Calculated properties

Calculations on a surface Pd atom (bonded to 9 Pd, and to Xe of the adsorbate; level with the adsorbate-free surface's top heavy atom) beside reacted XeF2 (split into Xe (on Pd) and 2 × F (on Pd)) on pristine Pd(111) (surface concentration Γ = 0.95 nm⁻²) with r2SCAN on r2SCAN+rVV10 geometries (remark: other products may be lower) yield an initial-state Bader charge of Pd (no core hole) of 0.01 e and a Bader charge on Pd in the core-hole state, including the charge of the hole of 0.19 e.
Calculations on Pd on the C site (Pd$_{C}$) in TaC (Fm$\bar{3}$m, no. 225) with r²SCAN yield a Pd Bader charge of -1.16 e, a local magnetic moment on Pd of 0 Bohr magnetons, a trace of the relaxation volume tensor of 13.4 Å³, a nearest Pd–Ta separation of 2.48 angstrom and a nearest Pd–C separation of 3.17 angstrom.
With r²SCAN, we obtain for one added atom of palladium in Ni$_3$Si (Pm$\bar{3}$m, no. 221) (kick-out configuration on an Ni site) a Pd Bader charge of -0.41 e, a local magnetic moment on Pd of 0.01 Bohr magnetons, a trace of the relaxation volume tensor of 23.6 Å³, a nearest Pd–Ni separation of 2.54 angstrom and a nearest Pd–Si separation of 2.55 angstrom.
Calculations on Pd on Ta's site in amorphous Ta40W35Si25 (mean over sites) with r²SCAN (remark: a learned potential made the glass) yield a net Bader charge of Pd of -0.77 e, a volume of the Bader basin of Pd of 16.8 Å³, a Pd magnetic moment of 0 Bohr magnetons and a d$_{NN}$ of Pd of 2.45 angstrom.
With r²SCAN, we obtain for Pd diffusion by exchange with a vacancy in TaSi$_2$ (P6$_2$22, no. 180) (replacing silicon, with a silicon-site vacancy as its partner) a Q$_{Bader}$(Pd), lowest-energy state of -0.73 e, a local magnetic moment on Pd in the most stable configuration of 0 Bohr magnetons, a defect relaxation volume in the ground state of 3.1 Å³, a closest Pd-Si contact in the lowest-energy structure of 2.56 angstrom and a closest Pd-Ta contact in the lowest-energy structure of 2.67 angstrom.